Calculated properties

Within RPBE, C impurity at an interstitial site in the Σ75 asymmetric GB of fcc Cu, θ = 52.2°, (3 -4 0)/(2 -11 10) (site 37 of 70, sorted from most to least stable with an ML potential, 1.04 solute atoms nm⁻²) (remark: not checked against measurements; may depend on the cell's size) is found to have a solute segregation energy with respect to the most stable solute site in bulk Cu (negative for attraction) of -0.33 eV.